Computed values

Q: What does GGA-PBEsol give for Li<sub>8</sub>IrO<sub>6</sub> [R-3, No. 148] (at 2.5 GPa)?
A: The magnetic moment is 0.07 μB per atom.